Relaxed structures from a DFT study of Si on P's site at the Ga core of the perfect 60° dislocation in GaP (F-43m)

They can include metastable forms and reference structures, such as a clean host or a free molecule. Learned potentials proposed many of the starting structures, and made any amorphous part.

The defect in the dipole's cell (Ga288P287Si, charge -1), relaxed in r2SCAN:
576
Lattice="18.2202 -18.9769 -0.8794 21.7806 18.9769 0.4988 0 0 15.4207" pbc="T T T"
P 23.859 -0.401 -0.219
P 22.127 -3.56 -0.001
Ga 17.621 -2.766 -0.016
Ga 24.348 -2.747 -0.013
P 20.068 -6.72 0.145
Ga 22.286 -5.928 0.122
P 15.471 -3.604 0.068
P 19.854 -16.209 0.192
Ga 15.506 -15.417 0.249
Ga 22.143 -15.412 0.191
P 22.3 -13.039 0.218
Ga 24.573 -12.277 0.235
Ga 17.868 -12.248 0.246
P 17.908 -9.886 0.246
P 24.623 -9.882 0.213
Ga 20.123 -9.086 0.203
P 26.881 -6.652 0.186
Ga 15.637 -5.951 0.203
P 29.174 -3.316 0.177
P 15.654 -13.056 0.305
Ga 26.878 -9.071 0.252
Ga 29.138 -5.758 0.259
P 10.66 -0.655 0.268
Ga 13.527 -9.116 0.36
P 13.47 -6.788 0.362
Ga 11.184 -2.924 0.387
P 11.33 -9.892 0.484
Ga 31.611 -2.634 0.467
Ga 9.106 -6.129 0.589
P 38.891 -0.417 0.635
P 6.883 -6.781 0.695
P 9.095 -3.841 0.709
P 32.258 -0.308 0.701
Ga 34.559 0.423 0.666
Ga 4.981 -2.748 0.844
P 35.068 2.76 0.807
Ga 33.12 6.772 0.924
P 5.519 -0.429 1.037
Ga 7.869 0.299 1.045
Ga 1.171 0.423 1.011
Ga 30.907 3.815 0.963
P 30.896 6.112 1.024
P 8.489 2.631 1.107
P 28.749 3.009 1.118
Ga 28.667 9.882 1.125
Ga 10.912 3.319 1.23
P 10.882 5.774 1.211
Ga 26.497 6.81 1.198
P 13.134 9.082 1.233
P 26.461 9.135 1.219
P 24.334 5.96 1.312
Ga 13.128 6.658 1.282
P 19.875 9.08 1.33
Ga 15.389 9.877 1.303
Ga 22.091 9.886 1.306
P 22.146 12.249 1.336
P 15.451 12.27 1.309
Ga 24.362 13.067 1.298
P 15.624 2.728 1.409
Ga 17.84 3.542 1.437
Ga 24.463 3.609 1.361
P 17.696 5.914 1.358
Ga 19.915 6.712 1.355
Ga 17.721 13.037 1.352
P 17.916 15.406 1.411
P 24.533 15.424 1.376
Ga 20.201 16.216 1.42
P 13.863 -0.511 1.495
P 22.315 2.753 1.452
Ga 16.013 0.369 1.591
P 20.523 -0.42 1.678
P 27.155 -0.34 1.714
Ga 22.695 0.402 1.654
P 18.76 -3.571 1.933
Ga 20.949 -2.767 1.894
Ga 29.067 0.866 1.947
P 25.578 -3.509 1.969
Ga 14.347 -2.809 1.976
Ga 27.836 -2.646 2.025
Ga 18.789 -15.405 2.128
Ga 21.195 -12.244 2.146
P 21.245 -9.872 2.133
Ga 23.486 -9.086 2.129
P 16.746 -6.74 2.131
P 23.45 -6.705 2.066
Ga 18.937 -5.93 2.064
Ga 25.688 -5.89 2.088
P 16.544 -16.23 2.163
P 18.955 -13.04 2.167
Ga 14.598 -12.239 2.245
P 27.999 -9.918 2.198
Ga 16.81 -9.092 2.178
P 30.27 -6.624 2.214
P 14.614 -9.899 2.273
Ga 12.372 -6.028 2.306
P 12.256 -3.709 2.293
Ga 10.227 -9.157 2.433
Ga 32.556 -5.883 2.352
P 32.715 -3.494 2.402
P 10.202 -6.852 2.49
Ga 35.059 -2.75 2.466
Ga 5.843 -5.967 2.646
P 35.577 -0.414 2.583
Ga 37.861 0.404 2.574
P 5.93 -3.629 2.747
Ga 8.142 -2.97 2.676
Ga 31.358 0.689 2.664
Ga 34.099 3.643 2.751
P 34.176 5.973 2.831
P 2.205 -0.397 2.933
P 31.898 2.964 2.862
P 8.762 -0.703 2.998
Ga 4.498 0.412 2.962
P 5.012 2.751 2.996
Ga 7.364 3.475 3.03
P 7.467 5.872 3.049
Ga 29.802 6.837 2.974
P 29.773 9.147 3.031
Ga 27.651 3.761 3.065
P 27.607 6.074 3.11
Ga 9.752 6.628 3.119
Ga 12.011 9.923 3.142
P 12.172 2.611 3.195
P 14.305 5.885 3.231
Ga 23.228 6.743 3.241
P 16.52 9.079 3.239
P 23.183 9.097 3.229
Ga 25.378 9.914 3.162
P 25.412 12.255 3.21
Ga 12.617 0.24 3.312
P 25.571 2.805 3.295
Ga 14.41 3.494 3.297
P 21.038 5.923 3.288
Ga 16.544 6.696 3.273
Ga 18.76 9.869 3.258
P 18.824 12.24 3.276
Ga 21.064 13.045 3.273
P 21.259 15.408 3.338
Ga 23.507 16.241 3.319
P 19.001 2.75 3.389
Ga 21.19 3.559 3.363
P 17.191 -0.426 3.566
P 23.852 -0.412 3.626
Ga 19.366 0.394 3.565
Ga 25.989 0.476 3.583
Ga 17.62 -2.767 3.839
P 15.47 -3.605 3.923
P 22.124 -3.562 3.854
Ga 24.343 -2.754 3.853
P 19.856 -16.209 4.048
Ga 22.144 -15.411 4.047
P 20.069 -6.72 3.999
P 26.882 -6.649 4.043
Ga 22.288 -5.929 3.978
P 29.17 -3.297 4.031
Ga 15.503 -15.417 4.102
P 22.301 -13.038 4.073
Ga 24.574 -12.276 4.09
Ga 17.867 -12.248 4.101
P 17.907 -9.886 4.101
P 24.624 -9.879 4.068
Ga 20.124 -9.086 4.058
Ga 26.879 -9.071 4.107
Ga 15.636 -5.952 4.058
Ga 29.137 -5.757 4.109
P 10.659 -0.656 4.123
P 15.652 -13.057 4.159
Ga 13.525 -9.118 4.215
P 13.469 -6.79 4.217
Ga 11.184 -2.925 4.242
P 11.329 -9.895 4.338
Ga 31.62 -2.634 4.324
Ga 9.106 -6.13 4.444
P 6.883 -6.783 4.55
P 38.894 -0.418 4.493
Ga 34.556 0.425 4.52
P 9.095 -3.842 4.564
P 32.246 -0.309 4.556
Ga 4.981 -2.748 4.699
P 35.062 2.76 4.661
Ga 30.905 3.81 4.82
Ga 33.119 6.769 4.779
P 5.519 -0.429 4.892
Ga 7.869 0.299 4.901
Ga 1.173 0.423 4.867
P 30.895 6.107 4.879
P 8.49 2.631 4.963
P 28.746 3.009 4.977
Ga 28.667 9.88 4.98
Ga 10.912 3.318 5.085
P 10.882 5.774 5.066
Ga 13.128 6.657 5.137
Ga 26.498 6.806 5.054
P 13.136 9.08 5.089
P 26.461 9.132 5.073
Ga 24.468 3.597 5.219
P 17.695 5.914 5.214
P 24.336 5.95 5.163
Ga 19.913 6.712 5.211
P 19.874 9.08 5.186
Ga 15.39 9.877 5.159
Ga 22.089 9.889 5.163
P 15.452 12.27 5.164
P 22.145 12.25 5.192
Ga 17.723 13.037 5.207
Ga 24.361 13.068 5.153
P 24.533 15.424 5.232
P 13.86 -0.512 5.349
P 15.622 2.727 5.264
P 22.316 2.752 5.306
Ga 17.838 3.542 5.293
P 17.917 15.406 5.267
Ga 20.202 16.216 5.276
Ga 16.009 0.368 5.446
P 20.525 -0.421 5.53
Ga 22.698 0.402 5.513
P 27.162 -0.341 5.553
P 18.76 -3.571 5.788
P 25.576 -3.511 5.829
Ga 14.347 -2.81 5.831
Ga 20.948 -2.768 5.753
Ga 29.068 0.872 5.818
P 23.45 -6.705 5.923
Ga 18.937 -5.931 5.919
Ga 25.688 -5.893 5.948
Ga 27.833 -2.654 5.886
P 16.541 -16.23 6.017
Ga 18.787 -15.405 5.983
P 18.954 -13.04 6.021
Ga 21.195 -12.244 6.001
P 21.245 -9.872 5.988
Ga 16.809 -9.092 6.033
Ga 23.486 -9.087 5.985
P 16.746 -6.74 5.986
Ga 14.597 -12.239 6.101
P 14.614 -9.899 6.128
P 27.999 -9.917 6.053
P 30.269 -6.619 6.067
P 12.255 -3.71 6.148
Ga 12.371 -6.029 6.161
Ga 32.557 -5.883 6.207
Ga 10.226 -9.158 6.288
P 10.201 -6.853 6.345
P 32.714 -3.495 6.259
Ga 35.06 -2.751 6.321
P 35.57 -0.414 6.438
Ga 37.857 0.404 6.428
Ga 5.843 -5.967 6.501
Ga 8.142 -2.97 6.531
Ga 31.359 0.691 6.529
P 5.93 -3.629 6.601
Ga 34.098 3.643 6.608
P 31.897 2.965 6.72
P 34.175 5.972 6.687
P 2.206 -0.397 6.789
Ga 4.499 0.412 6.818
Ga 29.802 6.835 6.831
P 8.762 -0.704 6.853
P 5.012 2.751 6.851
Ga 7.365 3.475 6.885
Ga 27.65 3.759 6.932
P 7.467 5.873 6.904
P 29.773 9.144 6.886
P 27.607 6.072 6.966
Ga 9.753 6.627 6.974
Ga 12.011 9.924 6.995
Ga 25.378 9.912 7.016
P 12.172 2.611 7.051
P 14.306 5.883 7.086
P 21.039 5.922 7.142
Ga 16.544 6.695 7.129
Ga 23.23 6.738 7.094
P 16.521 9.079 7.094
P 23.184 9.094 7.082
Ga 18.76 9.869 7.114
P 18.825 12.24 7.132
P 25.412 12.253 7.064
Ga 21.065 13.045 7.129
Ga 12.617 0.24 7.168
P 19.002 2.749 7.243
P 25.57 2.802 7.153
Ga 14.41 3.493 7.153
Ga 21.192 3.558 7.221
P 21.26 15.408 7.194
Ga 23.507 16.241 7.175
P 17.189 -0.427 7.418
Ga 19.364 0.393 7.417
Ga 25.988 0.473 7.433
P 23.849 -0.412 7.479
P 22.123 -3.562 7.71
Ga 17.619 -2.767 7.694
Ga 24.342 -2.754 7.717
Ga 22.287 -5.93 7.835
P 15.469 -3.605 7.777
P 19.855 -16.209 7.902
Ga 22.143 -15.411 7.901
P 22.301 -13.038 7.928
Ga 24.574 -12.277 7.945
P 24.624 -9.88 7.923
Ga 20.123 -9.086 7.914
P 20.068 -6.721 7.855
P 26.881 -6.65 7.9
Ga 15.635 -5.952 7.913
P 29.168 -3.298 7.887
Ga 15.502 -15.417 7.957
P 15.652 -13.057 8.014
Ga 17.867 -12.248 7.956
P 17.907 -9.887 7.956
Ga 26.879 -9.072 7.963
Ga 29.137 -5.759 7.965
P 10.659 -0.656 7.979
Ga 13.525 -9.118 8.071
P 13.469 -6.79 8.072
Ga 11.184 -2.925 8.097
P 11.329 -9.895 8.193
Ga 31.62 -2.633 8.182
Ga 9.106 -6.13 8.299
P 38.891 -0.418 8.347
P 6.883 -6.783 8.404
P 9.095 -3.842 8.418
P 32.241 -0.308 8.419
Ga 34.552 0.425 8.378
P 35.061 2.76 8.517
Ga 4.981 -2.748 8.554
Ga 33.118 6.768 8.636
P 5.52 -0.429 8.747
Ga 1.172 0.423 8.721
Ga 30.901 3.808 8.681
P 30.894 6.106 8.735
Ga 7.869 0.299 8.756
P 8.49 2.631 8.818
P 28.745 3.005 8.839
Ga 28.667 9.881 8.835
Ga 10.912 3.318 8.941
P 10.882 5.773 8.921
Ga 26.499 6.805 8.913
P 13.136 9.078 8.94
P 26.461 9.131 8.928
P 24.336 5.951 9.016
Ga 13.129 6.655 8.991
P 19.875 9.079 9.041
Ga 15.39 9.876 9.013
Ga 22.091 9.886 9.018
P 22.146 12.248 9.047
P 15.453 12.269 9.019
Ga 24.362 13.067 9.008
P 15.624 2.727 9.12
Ga 17.84 3.542 9.149
Ga 24.47 3.599 9.083
P 17.696 5.914 9.069
Ga 19.915 6.711 9.067
Ga 17.722 13.037 9.062
P 17.917 15.406 9.123
P 24.533 15.423 9.087
Ga 20.202 16.216 9.131
P 13.863 -0.511 9.206
P 22.317 2.751 9.16
Ga 16.014 0.369 9.302
P 20.517 -0.422 9.379
P 27.147 -0.342 9.388
Ga 22.689 0.399 9.37
P 18.758 -3.572 9.643
Ga 20.947 -2.768 9.61
P 25.575 -3.512 9.688
Ga 14.348 -2.809 9.687
Ga 27.832 -2.651 9.746
Ga 29.054 0.86 9.678
Ga 18.787 -15.405 9.837
P 21.244 -9.873 9.843
Ga 23.485 -9.088 9.841
P 16.745 -6.74 9.84
P 23.449 -6.707 9.779
Ga 18.936 -5.931 9.774
Ga 25.687 -5.893 9.806
P 16.541 -16.23 9.872
P 18.954 -13.041 9.876
Ga 21.194 -12.245 9.856
P 27.999 -9.92 9.908
Ga 16.81 -9.092 9.888
P 30.271 -6.631 9.916
Ga 14.598 -12.239 9.956
P 14.615 -9.898 9.983
Ga 12.372 -6.028 10.016
P 12.256 -3.709 10.003
Ga 10.227 -9.156 10.143
Ga 32.555 -5.884 10.061
P 32.713 -3.496 10.116
P 10.202 -6.851 10.2
Ga 35.057 -2.75 10.176
P 35.569 -0.414 10.294
Ga 37.855 0.404 10.283
Ga 5.843 -5.967 10.356
Ga 8.143 -2.97 10.386
Ga 31.346 0.693 10.394
P 5.931 -3.629 10.457
Ga 34.097 3.643 10.465
P 34.176 5.973 10.542
P 2.205 -0.398 10.643
P 31.897 2.967 10.579
P 8.762 -0.703 10.709
Ga 4.498 0.412 10.672
P 5.011 2.751 10.706
Ga 7.364 3.474 10.74
Ga 29.801 6.838 10.686
P 29.773 9.147 10.74
Ga 27.653 3.753 10.802
P 7.466 5.872 10.759
P 27.608 6.07 10.822
Ga 9.752 6.626 10.828
Ga 12.012 9.919 10.847
P 12.173 2.611 10.906
P 14.305 5.885 10.942
Ga 23.232 6.737 10.95
P 16.52 9.079 10.95
P 23.185 9.093 10.937
Ga 25.379 9.912 10.871
P 25.413 12.254 10.92
Ga 12.618 0.24 11.024
P 25.571 2.794 11.001
Ga 14.411 3.494 11.008
P 21.04 5.921 10.998
Ga 16.544 6.696 10.984
Ga 18.76 9.868 10.969
P 18.824 12.24 10.987
Ga 21.064 13.044 10.984
P 21.259 15.407 11.048
Ga 23.507 16.24 11.029
P 19.004 2.749 11.099
Ga 21.195 3.557 11.076
P 17.195 -0.425 11.276
P 23.843 -0.409 11.315
Ga 19.372 0.393 11.276
Ga 25.998 0.462 11.316
Ga 17.621 -2.765 11.55
P 15.471 -3.603 11.633
P 22.123 -3.564 11.565
Ga 24.342 -2.75 11.577
P 20.066 -6.722 11.709
Ga 22.284 -5.931 11.691
P 29.17 -3.332 11.74
P 19.854 -16.209 11.757
Ga 15.502 -15.418 11.812
Ga 22.142 -15.412 11.756
P 22.299 -13.04 11.783
Ga 24.573 -12.278 11.8
Ga 17.867 -12.249 11.811
P 17.906 -9.887 11.811
P 24.622 -9.883 11.778
Ga 20.122 -9.087 11.769
Ga 26.877 -9.073 11.816
P 26.88 -6.656 11.755
Ga 15.638 -5.949 11.768
Ga 29.139 -5.767 11.811
P 10.66 -0.656 11.834
P 15.652 -13.057 11.869
Ga 13.53 -9.112 11.926
P 13.472 -6.785 11.927
P 11.334 -9.885 12.049
Ga 11.185 -2.925 11.953
Ga 31.603 -2.636 12.035
Ga 9.106 -6.13 12.155
P 38.891 -0.418 12.201
Ga 34.543 0.422 12.233
P 6.884 -6.782 12.26
P 9.096 -3.842 12.274
P 32.235 -0.308 12.281
Ga 4.981 -2.748 12.409
P 35.063 2.759 12.373
Ga 30.917 3.835 12.54
Ga 33.128 6.781 12.491
P 5.519 -0.429 12.602
Ga 7.869 0.299 12.611
Ga 1.171 0.422 12.576
P 30.906 6.128 12.59
P 8.489 2.631 12.673
P 28.774 3.027 12.699
Ga 28.667 9.881 12.69
Ga 10.912 3.319 12.796
P 10.882 5.774 12.777
Ga 13.128 6.658 12.847
Ga 26.499 6.806 12.765
P 13.134 9.081 12.798
P 26.462 9.133 12.783
Ga 24.475 3.594 12.928
P 17.696 5.914 12.924
P 24.338 5.949 12.871
Ga 19.915 6.711 12.921
P 19.875 9.079 12.896
Ga 15.389 9.877 12.869
Ga 22.091 9.886 12.872
P 22.146 12.249 12.902
P 15.451 12.269 12.875
Ga 17.721 13.037 12.917
Ga 24.362 13.067 12.863
P 24.533 15.423 12.942
P 15.624 2.728 12.975
P 22.32 2.75 13.015
Ga 17.841 3.542 13.003
P 17.916 15.406 12.978
Ga 20.201 16.215 12.986
P 13.863 -0.51 13.061
P 20.534 -0.418 13.241
Si 27.185 -0.362 13.241
Ga 16.014 0.369 13.157
Ga 22.714 0.397 13.222
P 18.761 -3.569 13.499
P 25.579 -3.536 13.537
Ga 14.348 -2.808 13.542
Ga 20.95 -2.766 13.463
Ga 29.086 0.873 13.525
P 23.439 -6.721 13.633
Ga 18.938 -5.928 13.629
Ga 27.844 -2.635 13.596
P 16.541 -16.231 13.727
Ga 18.786 -15.407 13.693
P 18.952 -13.043 13.731
Ga 21.192 -12.248 13.712
P 21.239 -9.879 13.699
Ga 16.813 -9.088 13.744
Ga 23.479 -9.096 13.696
P 16.748 -6.737 13.696
Ga 25.672 -5.901 13.656
Ga 14.606 -12.231 13.811
P 14.619 -9.892 13.839
P 27.998 -9.918 13.763
P 30.267 -6.622 13.777
Ga 12.372 -6.027 13.871
Ga 32.553 -5.883 13.917
P 12.256 -3.708 13.858
Ga 10.228 -9.155 13.999
P 32.711 -3.496 13.967
Ga 35.055 -2.751 14.03
P 10.202 -6.85 14.056
P 35.571 -0.415 14.146
Ga 37.856 0.403 14.137
Ga 5.843 -5.967 14.211
Ga 8.143 -2.97 14.241
P 5.931 -3.629 14.312
Ga 31.352 0.728 14.257
Ga 34.116 3.66 14.321
P 31.924 2.989 14.432
P 34.186 5.986 14.398
P 2.205 -0.397 14.498
Ga 4.498 0.412 14.528
Ga 29.802 6.84 14.541
P 8.762 -0.703 14.564
P 5.011 2.751 14.561
Ga 7.364 3.475 14.595
Ga 27.644 3.76 14.631
P 7.466 5.872 14.615
P 29.774 9.149 14.597
P 27.608 6.076 14.678
Ga 9.752 6.628 14.684
Ga 12.01 9.925 14.706
Ga 25.379 9.913 14.726
P 12.173 2.612 14.761
P 14.305 5.886 14.797
Ga 16.544 6.696 14.839
Ga 23.232 6.738 14.802
P 16.52 9.079 14.805
P 23.185 9.094 14.792
Ga 18.76 9.869 14.823
P 18.824 12.24 14.842
P 25.413 12.254 14.775
Ga 21.064 13.044 14.839
Ga 12.618 0.24 14.878
P 25.562 2.813 14.872
Ga 14.41 3.495 14.863
Ga 21.195 3.557 14.927
P 21.04 5.922 14.852
P 21.259 15.408 14.903
Ga 23.507 16.24 14.884
P 19.004 2.749 14.954
P 17.195 -0.425 15.13
Ga 19.372 0.393 15.128
Ga 26.012 0.476 15.114
